Computed values

With DFT (LDA), we obtain for Ti<sub>4</sub>Ni<sub>4</sub>GeSi<sub>3</sub> (Pm, monoclinic) (remark: doubtful: the average over energy may be far from the value at the Fermi level itself, and can even change the other way) a D(E) averaged from about 0.4 eV below to about 0.4 eV above E<sub>F</sub> of 0.505 states/eV per atom.

With r2SCAN+D3(BJ)+SOC, we obtain for Ag<sub>2</sub>CuSbS<sub>4</sub> (I-42m, tetragonal) (remark: doubtful: the average over energy may be far from the value at the Fermi level itself, and can even change the other way) a D(E) averaged from about 0.4 eV below to about 0.4 eV above E<sub>F</sub> of 0.177 states/eV per atom.

Calculations on an As<sub>O</sub> center (2-fold site) in wolframite-type indium vanadate (P2/c, monoclinic) (1 out of 16) with WC (remark: doubtful: it includes the strain energy of another functional's geometry) yield a ΔE<sub>sub</sub> of 4.71 eV.

With DFT (r2SCAN), we obtain for a (110)-oriented Mg<sub>2</sub>FeGa<sub>3</sub> surface (Cmcm, orthorhombic) (9.0 Å thick) a D(E) averaged from about 0.2 eV below to about 0.2 eV above E<sub>F</sub> of 0.345 states/eV per atom, a spin polarization ratio near the Fermi energy of -20.08 % and a largest on-site spin moment of 2.652 μ_B.